Formula & Space group & Case & Functional & Remark & Result \\
\hline
amorphous Al$_{2}$O$_{3}$ film surface with an areal OH density of 7.2/nm² & - & reaction O-H* + Hf(OiPr)4 → O-Hf(OiPr)3* + iPrOH (Hf(OiPr)4 = tetraisopropoxohafnium), 2.22 nm² cell & optB88-vdW//r2SCAN+rVV10 & not checked against measurements; one patch of a glass that a learned potential made; the slab has a lower form & reaction energy (from the separated reactants to the adsorbed products) -2.94 eV; reaction energy (from the separated reactants to the separated products) -2.10 eV; desorption energy of the gaseous product 0.84 eV \\
Co (0001), bare & - & reaction CoCp2 → C10H9Co* + H* (by C-H scission; CoCp2 = bis(cyclopentadienyl)cobalt) at a full inhibitor layer of aniline (bound by aniline → C6H6N* + ½ H2; 2.0 per nm²), 1.47 nm² cell & r2SCAN+rVV10 & not checked against measurements; its electronic state is in doubt; the inhibitors move aside, over an unknown barrier & reaction energy (from the separated reactants to the adsorbed products) -1.10 eV \\
RhAl & Pm-3m, #221 & off-center substitutional H at the Al site & PBEsol & not checked against measurements & formation energy relative to that of H's most stable site (extreme Rh-rich limit, where a native defect costs no energy) 0.00 eV; formation energy relative to that of H's most stable site (extreme Al-rich limit, where a native defect costs no energy) 1.70 eV; formation energy relative to that of H's most stable site (chemical potentials midway between their two extremes) 0.06 eV \\
gaseous Co(allyl)(CO) & - & name: (allyl)(carbonyl)cobalt & B2GP-PLYP-D3(BJ)//ωB97X-D3(BJ) & not checked against measurements; spin-contaminated; not a one-electron transition, so may not be a spectrum's first strong band & anion vertical detachment energy 1.29 eV \\
O vacancy at the 180° domain wall on (010) in polar orthorhombic (Pca2₁) HfO$_{2}$ & - & with the tetragonal pattern reversed and the polar layers in register, which is locally Pbca, charge +1, defect at (0.25, 0.75, 0.25) of the non-polar parent's cell, 3-fold O site, one defect per 53 Å² of wall, wall moving with oxygen crossing the cation plane & PBEsol on r2SCAN+rVV10 geometries & not checked against measurements; uncorrected for its images' field, which can attract the wall & barrier for the wall to step through the defect (easier direction) 0.771 eV; barrier for the wall to step through the defect (harder direction) 0.861 eV; highest overall climb for the wall to pass the defect (easier direction) 0.942 eV; highest overall climb for the wall to pass the defect (harder direction) 0.943 eV \\
bimolecular gas-phase addition step BH$_{3}$ + MoO$_{2}$Cl$_{2}$ → MoH(O)(BH$_{2}$O)Cl$_{2}$ & - & - & ωB97X-D3(BJ) & - & transition-state entropy at 298 K and 1 bar (relative to the separated reactants, singlet path, step 2 of 2) -143.5 J/(mol K); zero-point contribution to the transition-state enthalpy (relative to the separated reactants, singlet path, step 2 of 2) 10.2 kJ/mol \\
Mo(110) with no preadsorbed species & - & band of the wag of CH2 bonded to C and S (mixed with the rock of CH3 bonded to C; one mode per cell) at the reacting site after the step EtSH → SEt* + H* (EtSH dissociates at a bond to H), 1.1 nm² cell & rev-vdW-DF2 & not checked against measurements; the product may have lower forms & infrared intensity (per cell, field normal to the surface) 8.4 km/mol \\
bare Rh(111) facet & - & reaction F* + H* → HF (ligand's removal by adsorbed hydrogen; following HF → F* + H*), 0.99 nm² cell & rev-vdW-DF2//r2SCAN+rVV10 & not checked against measurements; its electronic state is in doubt; r2SCAN+rVV10's magnetism here may be an artefact & reaction energy (to the separated products) 0.37 eV; reaction energy (to the adsorbed products, before desorption) 0.21 eV; desorption energy of the gaseous product 0.17 eV \\
gaseous LaCl⁺ & - & doublet, cation of: lanthanum monochloride & ωB97X-D3(BJ) & - & La-Cl distance 2.486 Å \\
gaseous PF4 & - & name: phosphorus tetrafluoride & binary-encounter-Bethe (BEB) theory on Hartree-Fock orbitals with an ωB97M-V threshold & not checked against measurements & total electron-impact ionization cross section at 100 eV 5.90 Å²; total electron-impact ionization cross section at 200 eV 5.58 Å²; total electron-impact ionization cross section at 500 eV 3.77 Å²; total electron-impact ionization cross section at 1000 eV 2.42 Å² \\
an O vacancy near the interface of amorphous HfO2 on amorphous InGaZnO4 & - & 0.5 Å into the amorphous InGaZnO4 from interface 2, total charge 0, reaction: the O vacancy + H2 → 2 H on its cations & HISS & one path at one site in one model; the H2 is bound to the site; not checked against measurements & reverse barrier 0.94 eV \\
isolated neutral Na–Ca diatomic system & - & lowest electronic state found, spin-unrestricted & scalar-relativistic r2SCAN & - & net number of unpaired spins (0.4 Å apart) 1; net number of unpaired spins (0.5 Å apart) 3; net number of unpaired spins (0.6 Å apart) 3; net number of unpaired spins (0.7 Å apart) 3; net number of unpaired spins (0.8 Å apart) 1; net number of unpaired spins (0.9 Å apart) 1 \\
reaction NiCp(NO)(g) + 7/2 SiH2I2(g) → NiSi2(s) + CpH(g) + 3/2 SiI2(g) + 1/2 N2(g) + H2O(g) + 4 HI(g) & - & - & RPBE//rev-vdW-DF2 & this method missed its lab check, putting depositions too far uphill & electronic reaction energy 1.00 eV; reaction free energy with each gas at 1 bar (200 °C) -1.28 eV; reaction free energy with each gas at 1 bar (300 °C) -1.74 eV; reaction free energy with each gas at 1 bar (400 °C) -2.20 eV \\
4H-SiC & - & defect pair of the O interstitial and the F interstitial, 4H polytype, charge +1, on the C site with 4 Si at 1.88 to 1.90 Å, atom: C with 1 O at 1.40 Å, 1 F at 1.46 Å and 2 Si at 1.87 Å, 1.4 Å from the defect & r2SCAN ΔSCF & such values missed their lab check & core-level C 1s binding-energy shift (relative to the same site in the perfect crystal) 4.86 eV; core-level C 1s binding-energy shift (relative to the mean over C's sites in the perfect crystal) 4.84 eV; initial-state part of the C 1s shift (relative to the same site in the perfect crystal) 4.26 eV; final-state (screening) part of the C 1s shift (relative to the same site in the perfect crystal) 0.60 eV \\
isolated tungsten adatom on Ru(0001) at full hydrogen coverage of the fcc hollows & - & including any reaction with the surface & PBEsol & the same calculation in r2SCAN+rVV10 missed its lab check; it reacts with the surface, and a lower structure may well be missing & binding energy against the free atom (positive if bound) 5.86 eV \\
amorphous InGaO_x (In/Ga = 3/1) & - & O atom (bonded to 2 In and 1 Ga; 2.69 Å from the defect) at an O vacancy holding one H (charge +1; as H on metal; the missing O was bonded to 3 In and 1 Ga; nearest metals In at 2.1 Å, In at 2.4 Å, In at 2.5 Å, Ga at 3.2 Å and Ga at 3.4 Å) & r2SCAN & not checked against measurements; a learned potential made the glass; includes a lasting rearrangement of the glass; without the cell's charged background, about 0.2 eV higher per unit of positive charge; with the core hole its sign may differ & initial-state O 1s binding-energy shift (relative to its element's mean in the defect-free film) -0.18 eV; initial-state O 1s binding-energy shift (relative to the same atom without the defect) 0.18 eV \\
dissociative electron capture by gaseous CoCl$_{2}$(NH$_{2}$) to give CoCl(NH$_{2}$) + Cl⁻ & - & - & PBE0-D3(BJ)//ωB97X-D3(BJ) & not checked against measurements & thermochemical threshold energy at 0 K -1.16 eV \\
conversion of [MoO(O$_{2}$)$_{2}$(H$_{2}$O)$_{2}$] to [MoO(H$_{2}$O$_{2}$)(O$_{2}$)$_{2}$(H$_{2}$O)] in water with uptake of H$_{2}$O$_{2}$ and release of H$_{2}$O & - & ligand, in any protonation state: peroxide & ωB97M-V/SMD//B3LYP-D4 with 12 explicit outer waters & not checked against measurements, and ωB97M-V/SMD's mean absolute error on binding constants is 1.8 log units & log10 of the equilibrium constant at 25 °C -2.7; standard Gibbs energy of reaction at 25 °C 15.4 kJ/mol \\
InGaZnO$_{4}$ & P2/m, #10 & defect pair of antisite Zn on the Ga sublattice and Si substituting for Ga, Ga and Zn ordered in rows, charge +1, spin 1/2, about C1 symmetry, nucleus: In with 6 O at 2.16 to 2.23 Å, 4.63 Å from the atom with the most spin & DD-PBE0 on HSE06 geometries & - & quadrupole coupling eQVzz/h of ¹¹⁵In 185 MHz; net spin on the atom (in its Voronoi cell) 0.000 electrons \\
CoAl(110) slab with one Pt atom substituted at the Al site 2.1 Å below its Al/Co-terminated surface & - & - & r2SCAN+rVV10 on rescaled rev-vdW-DF2 geometries & the same calculation in rev-vdW-DF2 missed its lab check on pure metals; the slab may have a lower magnetic state & substitution energy (Pt taken from solid Pt, Al returned to solid Al) 2.01 eV \\
amorphous In-Ga-Zn-O (In:Ga:Zn = 3:1:1) & - & In atom (neighbours O at 2.14, 2.18, 2.24, 2.27 and 2.36 Å; H at 1.80 Å; nearest metal Ga at 3.04 Å; 1.8 Å from the defect) at an O vacancy holding one H (charge -1; as H on metal; the missing O was bonded to 3 In; nearest metals In at 1.8 Å, In at 1.9 Å, In at 2.1 Å, Ga at 3.5 Å and In at 3.7 Å) & HSE06 on r2SCAN geometries & such values missed their lab check, which had only other elements; a learned potential made the glass; it may ionize in a larger cell; metals trap two of the electrons, and in HSE06 such forms are almost never as stable as charge +1 & quadrupole coupling C_Q of ¹¹⁵In -298 MHz; field-gradient asymmetry η 0.87 \\
Ga-on-In substitutional defect near the amorphous HfO$_{2}$/amorphous In$_{2}$O$_{3}$ heterointerface & - & 3.1 Å into the amorphous In2O3 from interface 1 & HSE06 & one site in one model; one charge is only metastable; the glass itself may hold the carrier; this method missed its lab check & transition level above valence band of amorphous In2O3 (+2/+1) 2.17 eV \\
α-quartz SiO$_{2}$ & P3$_{2}$21, #154 & Tc substituting for Si, in its lowest form at each charge & r2SCAN & the spin is unsure; not checked against measurements & transition level above valence band (+1/0) 2.82 eV; pressure coefficient of the transition level's height above the valence band (+1/0) 43 meV/GPa; pressure coefficient of the transition level's depth below the conduction band (+1/0) 50 meV/GPa \\
gas-phase dissociation MoCpCl(CO)3⁻ → MoCpCl(CO)2⁻ + CO & - & - & ωB97M-V//ωB97X-D3(BJ) & not checked against measurements & dissociation energy at 0 K 0.51 eV \\